DFT results

wurtzite GaN, Mn dopant on a Ga site complexed with H at an interstitial site, charge +1, spin 2, about Cs symmetry, nucleus: Ga with 4 N at 1.92 to 1.99 Å, 2.78 Å from the atom with the most spin by PBEsol on HSE06 geometries (remark: the isotropic part lacks core polarization) => isotropic hf interaction constant a of ⁶⁹Ga 16.2 MHz, b(⁶⁹Ga) (axial hf term, A∥ = a + 2b) 1.22 MHz